[r2SCAN+rVV10] a-Ge3N4/germanium(100) interface, slab 1 of 3 (remark: an idealized interface; not checked against measurements): inverse interface capacitance with relaxed ions = 0.9 m²/F, added equivalent oxide thickness with relaxed ions = 0.3 Å
[r2SCAN+rVV10] Ia-3 Lu2O3(110) on Im-3m Ta(110) (remark: an idealized interface; this method failed its lab check): inverse interface capacitance with relaxed ions = -0.6 m²/F, added equivalent oxide thickness with relaxed ions = -0.2 Å
[r2SCAN+rVV10] boron nitride (0001) [P6_3/mmc]/molybdenum(111) [Im-3m] interface (remark: an idealized interface; this method failed its lab check): inverse interface capacitance with relaxed ions = -2.9 m²/F, added equivalent oxide thickness with relaxed ions = -1.0 Å
[r2SCAN+rVV10] silica(10-10) [P3_221]/ruthenium(0001) [P6_3/mmc] interface (remark: an idealized interface; this method failed its lab check): inverse interface capacitance with relaxed ions = -1.6 m²/F, added equivalent oxide thickness with relaxed ions = -0.5 Å
[r2SCAN+rVV10] silica(001) [P4_12_12]/tungsten(100) [Im-3m] interface (remark: an idealized interface; this method failed its lab check): inverse interface capacitance with relaxed ions = -2.3 m²/F, added equivalent oxide thickness with relaxed ions = -0.8 Å
[r2SCAN+rVV10] niobium pentoxide (100) [C2/c]/iridium(111) [Fm-3m] interface (remark: it rests on a soft mode; an idealized interface; this method failed its lab check): inverse interface capacitance with relaxed ions = 0.4 m²/F, added equivalent oxide thickness with relaxed ions = 0.1 Å
[r2SCAN+rVV10] zirconia(111) [Fm-3m]/1L molybdenum ditelluride interface (remark: it rests on a soft mode; an idealized interface; this method failed its lab check): inverse interface capacitance with relaxed ions = 4.8 m²/F, added equivalent oxide thickness with relaxed ions = 1.7 Å
[r2SCAN+rVV10] lanthanum oxychloride (001) [P4/nmm]/nickel(110) [Fm-3m] interface (remark: an idealized interface; this method failed its lab check): inverse interface capacitance with relaxed ions = -0.5 m²/F, added equivalent oxide thickness with relaxed ions = -0.2 Å
[r2SCAN+rVV10] a-SiO2/silicon(111) interface, slab 1 of 3 (remark: an idealized interface; not checked against measurements): inverse interface capacitance with relaxed ions = 5.1 m²/F, added equivalent oxide thickness with relaxed ions = 1.8 Å
[r2SCAN+rVV10] lanthanum yttrium oxide (100) [Pnma]/iron(100) [Im-3m] interface (remark: an idealized interface; this method failed its lab check): inverse interface capacitance with relaxed ions = -0.2 m²/F, added equivalent oxide thickness with relaxed ions = -0.1 Å
[r2SCAN+rVV10] boron nitride (0001) [P6_3/mmc]/nickel(111) [Fm-3m] interface (remark: an idealized interface; this method failed its lab check): inverse interface capacitance with relaxed ions = -6.2 m²/F, added equivalent oxide thickness with relaxed ions = -2.1 Å